Formula  Case  Functional  Remark  Result
a-In2O3  O atom (neighbours In at 2.11 Å (which has 5 O), In at 2.11 Å (5 O), In at 2.15 Å (5 O), In at 2.30 Å (5 O)), quenched sample no. 3, free of defects, convolved with a 1 eV broadening function, energies calibrated on the observed peak of ZnO  r²SCAN with half a core hole  not checked against measurements; a learned potential made the glass  O K-edge XAS peak cross-section (1st of 3 peaks) 1.37 Mb; absolute height of the 2nd of 3 peaks in the oxygen K-edge absorption spectrum 0.62 Mb; O K-edge XANES peak cross-section (peak 3 of 3) 0.50 Mb
Ru/Ag(111) (single adatom)  -  transition-state theory on RPBE with r²SCAN+rVV10's prefactor  the same calculation in r2SCAN+rVV10 missed its lab check on barriers; only a scale, as the barrier is under 3 kT  rate constant k_hop(25 °C) per path, easiest direction 8.5e+11 s⁻¹; rate constant k_hop(100 °C) per path, easiest direction 9.8e+11 s⁻¹; rate constant k_hop(250 °C) per path, easiest direction 1.1e+12 s⁻¹; rate constant k_hop(400 °C) per path, easiest direction 1.2e+12 s⁻¹